Calculated properties

r2SCAN+rVV10 gives In4NP2Sb (P3m1) a DOS within ~0.2 eV of EF of 0.113 states/eV per atom.

PBEsol predicts that PdGa2F5 (P4/mmm) has a computed VBM–CBM gap of 0.0 eV.

LDA predicts that SrGeS3 (Pm-3m) has a formation energy of -0.9 eV/atom.

PBEsol+D3(BJ) predicts that Na3TeF (Pm-3m) (+1% biaxial strain in the (001) plane) has a direction-averaged hole mass mh (harmonic mean) of 0.744 mₑ, an E_strained − E_unstrained of 0.699 meV/atom and an average of the two in-plane principal stresses (tension taken as positive) of 0.817 GPa.

r2SCAN gives Ag2ZnSiS4 (Pc) (at 3 GPa) a direction-averaged hole mass mh (harmonic mean) of 0.848 mₑ.

PBEsol gives TaWN2 (Imm2) a Debye temperature from elastic constants of 570.8 K.

SevenNet-l3i5 (machine-learned potential) gives WHf3S4Se4 (R3m) a formation energy of -1.1 eV/atom.

PBEsol gives RbAgSiCl6 (P312) a G_VRH of 4.80 GPa, an E_Hill of 13.12 GPa, an elastic stiffness c11 of 30.92 GPa, an elastic stiffness c12 of 21.60 GPa and an elastic stiffness c13 of 10.29 GPa.

HSE06 gives cubic Sc3In a B0 of 66 GPa.

vdW-DF3-opt2 predicts that tetradymite-type Sb2SeTe2 (R-3m) (+3.6% shear strain between [1-100] and [0001]) has an E_strained − E_unstrained of 2.882 meV/atom and a shear stress component of 0.763 GPa.

r2SCAN gives K2LaSbTe3S (Pm) (remark: doubtful) a direction-averaged hole mass mh (harmonic mean) of 1.086 mₑ.

HSE06 predicts that pyrochlore Lu2Pt2O7 (-3.6% (111) biaxial strain, out-of-plane dimension fixed) has a computed VBM–CBM gap of 3.5 eV.

HSE06 predicts that Ti4Mo (R-3m) has a B0 of 144 GPa.

PBEsol gives Na2MnSiSe4 (P-4) a formation energy of -0.7 eV/atom.

PET-OMat-S (machine-learned potential) gives LiNaBi2Se4 (P2/m) a lowest Γ-point phonon frequency excluding acoustic modes (imaginary reported as negative) of -35.90 cm-1.

WC predicts that CsLiZnTe2 (I-4m2) has a V/N of 30 Å³ per atom.

MACE-MPA-0 (machine-learned potential) predicts that WMo2O8 (C2/m) has a lowest Γ-point phonon frequency excluding acoustic modes (imaginary reported as negative) of 37.30 cm-1.

PBEsol+DMFT predicts that Fe3Pd (Pmmn) has a computed VBM–CBM gap of 0.0 eV.

LDA gives C24Cl16N2 (P21/c) (remark: doubtful: it includes the strain energy of another functional's geometry) a formation energy of 0.0 eV/atom.

HSE06+D3 predicts that C6H10Cl4N4Sn (P-1) (at 1.5 GPa) has a computed VBM–CBM gap of 2.4 eV.

mBEEF predicts that IrAl8 (I4/mmm) has a DOS within ~0.2 eV of EF of 0.415 states/eV per atom.

r2SCAN+D3(BJ) gives C6H14Fe2N4O4S2 (P-1) a formation energy of -0.2 eV/atom.

PBEsol predicts that CuSbF6 (P-3m1) (remark: doubtful) has a total-energy difference E − E(ordered R-3) of 116.2 meV/atom.

HISS predicts that β-MnO2 has a magnetic moment per atom of 0.0 Bohr magnetons per atom.

LAK predicts that TiSSe4O12 (P-1) has a direction-averaged hole mass mh (harmonic mean) of 1.256 mₑ.

SevenNet-0 (machine-learned potential) gives Ta2CrWN2 (P21/m) a V/N of 12 Å³ per atom.

PBEsol predicts that YTiPt2 (P4/mmm) (same cell size and shape as YHfPt2) has a Debye temperature from elastic constants of 199.1 K.

LDA predicts that orthorhombic BeSiN2 (-0.5% equibiaxial strain in (010)) has a computed VBM–CBM gap of 5.0 eV.

r2SCAN predicts that Cd4HgSTe4 (R3m) has a direction-averaged hole mass mh (harmonic mean) of 0.122 mₑ, a G_VRH of 14.24 GPa, an E_Hill of 38.44 GPa, an elastic stiffness c11 of 65.48 GPa and an elastic stiffness c12 of 32.60 GPa.

HSE12s predicts that TiCu2Zn (P4/mmm) has a computed VBM–CBM gap of 0.0 eV.

PET-OMat-S (machine-learned potential) gives InSnBi (Cm) a B0 of 23 GPa.

r2SCAN+rVV10 predicts that HfSTe (P-6m2) has a density of 7.188 g/cc, an average distance from each atom to its closest neighbor of 2.732 angstrom, an a-axis length of 3.675 angstrom, a length of lattice vector c of 13.36 angstrom and an average distance from the Hf site to its 6 nearest neighbors of 2.732 angstrom.